Calculations on TlH2SCl (Pmma) with r²SCAN+rVV10 yield a magnitude of the Cl quadrupole coupling constant of 3.32 MHz and a highest ν_NQR(Cl) of 1.72 MHz.
With DFT-r2SCAN, we obtain for MgSbAsO6 (P-31c, no. 163) a magnitude of the Sb quadrupole coupling constant of 89.3 MHz, a highest ν_NQR(Sb) of 26.8 MHz, a principal EFG component Vzz at the As site of 1.79 ×10²¹ V/m², a quadrupole asymmetry parameter for arsenic of 0.00, a magnitude of the As quadrupole coupling constant of 13.5 MHz and a highest ν_NQR(As) of 6.73 MHz.
With DFT-r2SCAN, we obtain for Mn2CrAsN (I-42m, no. 121) a magnitude of the Mn quadrupole coupling constant of 66.1 MHz, a highest ν_NQR(Mn) of 19.6 MHz and a principal EFG component Vzz at the N site of 0.00 ×10²¹ V/m².
Calculations on InAu4La2Si3 (P-4m2, no. 115) with DFT-r2SCAN yield a magnitude of the In quadrupole coupling constant of 237 MHz and a highest ν_NQR(In) of 39.5 MHz.
Calculations on ZnLaAs2 (P4/nmm, no. 129) with DFT-r2SCAN yield a magnitude of the Zn quadrupole coupling constant of 3.58 MHz and a highest ν_NQR(Zn) of 1.07 MHz.
With DFT-r2SCAN, we obtain for Al2GaZnSc4 (R-3m, no. 166) a magnitude of the Ga quadrupole coupling constant of 1.01 MHz, a highest ν_NQR(Ga) of 0.506 MHz, a principal EFG component Vzz at the Al site of 0.14 ×10²¹ V/m², a quadrupole asymmetry parameter for aluminum of 0.00, a magnitude of the Al quadrupole coupling constant of 0.483 MHz and a highest ν_NQR(Al) of 0.145 MHz.
Calculations on MnRbO4 (Pnma, no. 62) with DFT-r2SCAN yield a magnitude of the Mn quadrupole coupling constant of 4.35 MHz and a highest ν_NQR(Mn) of 1.29 MHz.
With DFT-r2SCAN, we obtain for InCu3La2Ge4 (P-4m2, no. 115) a magnitude of the In quadrupole coupling constant of 112 MHz and a highest ν_NQR(In) of 18.6 MHz.